DFT results

BeZnSi$_2$As$_4$ in I$\bar{4}$
functional: PBEsol-1/2
bandgap calculated with the PBEsol-1/2 method: 2.16 eV